Q: What does r2SCAN give for an Ir1 Nb3 Pt2(110) slab in P4/mmm, tetragonal (slab thickness = 4.0 Å)?
A: The E_surf is 2.56 J/m2.

Q: What does r2SCAN give for a Sn1 Ti2(001) slab in Cmcm, orthorhombic (slab thickness = 11.1 Å)?
A: The DOS near EF (about ±0.2 eV) is 1.377 states/eV per atom.

Q: What does OFR2 give for the (010) surface of Sn2SiGe2 in C2/m (7.6 Å film) (remark: doubtful: it includes the strain energy of another functional's geometry)?
A: The E_surf is 0.60 J/m2.

Task: estimate the r2SCAN result for the (10-11) surface of AgCu8 in R-3 (11.3 Å film).
Answer: DOS near EF (about ±0.2 eV) 0.294 states/eV per atom

Task: estimate the r2SCAN result for substitutional Fe on the Ru site (Fe_Ru) in Ru1 Ta3 in P4/mmm, tetragonal (1 in every 8 substituted) (remark: doubtful: it includes the strain energy of another functional's geometry).
Answer: substitutional energy 1.29 eV

Q: What does HSE06 give for Cu1 Ga1 Mn1 S3 in P1, triclinic?
A: The calculated widest band gap in the vicinity of the Fermi level is 2.156 eV, the calculated HOMO-LUMO gap is 2.156 eV and the maximum atom-resolved spin moment is 4.285 μB.

Task: estimate the r2SCAN result for the (110) surface of CaMgLaAg in P4mm (5.3 Å film).
Answer: mean nearest-neighbour distance 3.100 angstrom, film thickness t from the outermost nuclear positions 2.983 angstrom and separation of the closest pair of atoms 3.046 angstrom

Task: estimate the r2SCAN result for the (0001) surface of RhCo3 in P63/mmc (6.1 Å film).
Answer: calculated electronic band gap 0.00 eV